{"formula": "cubic ordered Mg0.75Hg0.25S", "sg": "P-43m", "xc": "r²SCAN", "net magnetic moment [μB per atom]": 0.00}